Calculated properties

compound	symmetry	system	functional	result	experiment
cubic SmN	Fm-3m	-	PBE	theoretical density 8.38 g/cm³; density of states at the Fermi level 0.02 per eV per atom	density = 8.5 g/cm³
RbAlF4	P4/mmm	-	r2SCAN	theoretical density 3.73 g/cm³; energy of cohesion 4.96 eV per atom	-
orthorhombic PbGa2O4	Ama2	-	r2SCAN+rVV10	theoretical density 6.61 g/cm³; decomposition energy (negative if stable) 28 meV atom⁻¹; energy of cohesion 4.81 eV per atom	-
LiPbF3	P63	-	r2SCAN	theoretical density 7.07 g/cm³; decomposition energy (negative if stable) 33 meV atom⁻¹; energy of cohesion 4.18 eV per atom	-
monoclinic HgNiF5	C2/m	-	r2SCAN+U	theoretical density 6.84 g/cm³; decomposition energy (negative if stable) 24 meV atom⁻¹	-
HfCo3B2	R-3m	-	PBE	theoretical density 10.28 g/cm³; decomposition energy (negative if stable) -75 meV atom⁻¹; energy of cohesion 6.26 eV per atom; density of states at the Fermi level 0.37 per eV per atom	-
orthorhombic K2PdBi2	Cmcm	ISPIN = 1	PBE	theoretical density 5.22 g/cm³; energy of cohesion 2.42 eV per atom; density of states at the Fermi level 0.46 per eV per atom	-
SrZnO2	Pnma	-	r2SCAN+rVV10	theoretical density 5.66 g/cm³; decomposition energy (negative if stable) -14 meV atom⁻¹; energy of cohesion 4.71 eV per atom	-
orthorhombic CsCr2F6	F222	-	r2SCAN+U	theoretical density 3.52 g/cm³; decomposition energy (negative if stable) 61 meV atom⁻¹	-
RbIrF6	R-3m	-	r2SCAN	theoretical density 4.97 g/cm³; decomposition energy (negative if stable) -61 meV atom⁻¹; energy of cohesion 3.79 eV per atom	-
orthorhombic TlAgSe	Pnma	-	r2SCAN	theoretical density 8.74 g/cm³; decomposition energy (negative if stable) -9 meV atom⁻¹; energy of cohesion 2.81 eV per atom	density = 8.93 g/cm³ (TiNiSi type, X-ray diffraction)
rhombohedral Sr4Ni2V2O11	R-3m	-	r2SCAN	theoretical density 4.97 g/cm³; decomposition energy (negative if stable) 45 meV atom⁻¹; energy of cohesion 5.66 eV per atom	-
tetragonal LiGaTe2	P41212	-	r2SCAN+D4	theoretical density 4.46 g/cm³; decomposition energy (negative if stable) 52 meV atom⁻¹	-
triclinic Co2Fe2As3S5	P1	-	r2SCAN	theoretical density 5.96 g/cm³; decomposition energy (negative if stable) 76 meV atom⁻¹; energy of cohesion 3.91 eV per atom	-
hexagonal Ti2Mn3Si	P63/mmc	-	r2SCAN	theoretical density 5.98 g/cm³	-
rhombohedral LaZnPO	R-3m	-	PBE	theoretical density 5.58 g/cm³; decomposition energy (negative if stable) -95 meV atom⁻¹; energy of cohesion 4.88 eV per atom	-
rhombohedral Al2(BO3)F3	R32	-	r2SCAN	theoretical density 3.61 g/cm³; decomposition energy (negative if stable) 48 meV atom⁻¹; energy of cohesion 6.07 eV per atom	-
orthorhombic CsI3	Pnma	-	r2SCAN+rVV10	theoretical density 4.59 g/cm³; decomposition energy (negative if stable) -13 meV atom⁻¹; energy of cohesion 2.24 eV per atom	density = 4.47 g/cm³
ZrB2	Cmmm	no spin	PBE	theoretical density 6.08 g/cm³; energy of cohesion 7.20 eV per atom; density of states at the Fermi level 0.06 per eV per atom	ZrB2 (P6/mmm): density = 6.09 g/cm³ (X-ray density), cohesive energy = 484.15 kcal/mol, or 6.9983 eV per atom (derived from formation enthalpy at 298 K)
Gd3LuS6	Pmma	-	r2SCAN+rVV10	theoretical density 6.16 g/cm³; decomposition energy (negative if stable) 22 meV atom⁻¹; energy of cohesion 5.95 eV per atom	-
monoclinic KVO3	C2/m	-	r2SCAN+U	theoretical density 2.51 g/cm³; decomposition energy (negative if stable) 38 meV atom⁻¹	KVO3 (orthorhombic, Pbcm): density = 2.9 g/cm³ (directly measured)
orthorhombic RbHgF4	Cmmm	-	r2SCAN	theoretical density 5.56 g/cm³; decomposition energy (negative if stable) 39 meV atom⁻¹; energy of cohesion 2.67 eV per atom	-
cubic Cs2TcI6	Fm-3m	-	r2SCAN+rVV10	theoretical density 5.06 g/cm³; decomposition energy (negative if stable) -81 meV atom⁻¹; energy of cohesion 2.88 eV per atom	-
orthorhombic ZrGe2	Cmcm	-	r2SCAN	theoretical density 7.17 g/cm³; decomposition energy (negative if stable) -43 meV atom⁻¹; energy of cohesion 5.11 eV per atom; density of states at the Fermi level 0.26 per eV per atom	-